DFT results

Within r²SCAN, orthorhombic CsPtGe (Cmce) is found to have a V/N of 32.9 Å³/atom.